First-principles data

NaAl(CO3)(OH)2 [Imma] was studied in r²SCAN, where its modulus of elasticity in shear equals 24 GPa and its tensile modulus equals 65 GPa. rhombohedral Co₂FeSc [R3̄m, no. 166] was studied in r²SCAN, where its modulus of elasticity in shear equals 56 GPa and its tensile modulus equals 149 GPa. Within r²SCAN, monoclinic NNi₂Zr₆ [C2/m, no. 12] is found to have a modulus of elasticity in shear of 54 GPa and a tensile modulus of 142 GPa. Within r²SCAN, AlSi2P [I-42d] is found to have a modulus of elasticity in shear of 54 GPa and a tensile modulus of 132 GPa. Within GGA-PBEsol, Nb3Ni3C [Fd-3m] is found to have a modulus of elasticity in shear of 105 GPa and a tensile modulus of 273 GPa. Within r²SCAN+U, tetragonal NiO₄Ta [I4₁md, no. 109] is found to have a modulus of elasticity in shear of 91 GPa and a tensile modulus of 235 GPa. Within r²SCAN, monoclinic Al₂As₃In [Cc, no. 9] is found to have a modulus of elasticity in shear of 39 GPa and a tensile modulus of 99 GPa. orthorhombic InK₂NaSb₂ [Cmce, no. 64] was studied in r²SCAN+rVV10, where its modulus of elasticity in shear equals 13 GPa and its tensile modulus equals 34 GPa. Within r²SCAN+U, cubic Cu₃Hf₄O₁₂Sr [Im3̄, no. 204] is found to have a modulus of elasticity in shear of 105 GPa and a tensile modulus of 270 GPa. Within r²SCAN, Ni2MnTe3 [P63/mmc] is found to have a modulus of elasticity in shear of 29 GPa and a tensile modulus of 76 GPa. tetragonal Te₄Ti₅ [I4/m, no. 87] (no spin) was studied in r²SCAN+rVV10, where its modulus of elasticity in shear equals 37.3 GPa and its tensile modulus equals 96 GPa. monoclinic As₂SeTe₂ [P2₁/c, no. 14] was studied in r²SCAN, where its modulus of elasticity in shear equals 10 GPa and its tensile modulus equals 25 GPa.